Calculated properties

Compound  Case  Theory  Remark  Result
Y-substituted polar orthorhombic ZrO2 with Y on 6.25% of cation sites and 1.56% of the O sites vacant to compensate it  biaxially strained (-3%) (111) film, one Zr30Y2O63 special quasi-random supercell, monodomain state, direction 1 the long axis and direction 3 the polar axis, with P measured from fluorite  r2SCAN+rVV10  not checked against measurements  elastic tensor component C11 405 GPa; elastic tensor component C22 390 GPa; elastic tensor component C33 373 GPa; elastic tensor component C23 131 GPa; elastic tensor component C13 154 GPa; elastic tensor component C12 189 GPa
wz-AlN:Ca,Zr with 25% Ca and 25% Zr as percentages of all cation sites  zero pressure, one Al24Ca12Zr12N48 SQS, single-domain state  HSE06  not checked against measurements  elastic tensor component C11 223 GPa; elastic tensor component C12 127 GPa; elastic tensor component C13 103 GPa; elastic tensor component C33 141 GPa; elastic tensor component C44 78 GPa